DFT results

crystal, symmetry, system, method, result
Au4FBr3, Cmm2, "Pt atom occupying an Au lattice site (next to 2 Br), 1 in every 16 substituted", r²SCAN+D3(BJ), a-axis length 5.799 Å; b 5.894 Å; unit-cell parameter c 11.31 Å; mean dopant-site bond length (CN = 2) 2.433 Å; ΔV_atom/V_atom -1.401 %
magnesium cadmium telluride (MgCdTe2), Pmc21, "Ag atom occupying a Mg lattice site, 1 in every 8 substituted", DFT-r2SCAN, a-axis length 4.604 Å; b 7.935 Å; unit-cell parameter c 7.534 Å; mean dopant-site bond length (CN = 4) 2.781 Å; ΔV_atom/V_atom -0.347 %
intermetallic NbRh, P4/mmm, "Ta atom occupying a Rh lattice site, 1 in every 16 substituted", DFT-r2SCAN, a-axis length 2.867 Å; unit-cell parameter c 3.857 Å; mean dopant-site bond length (CN = 12) 2.901 Å; ΔV_atom/V_atom 1.419 %
CsNaTlBi, R3m, -, DFT-HSE06, a-axis length 5.326 Å; unit-cell parameter c 20.49 Å; ρ_calc 5.633 g cm⁻³; average nearest-neighbor distance ⟨d_NN⟩ 3.371 Å; average nearest-neighbor distance around Bi (CN = 6) 3.246 Å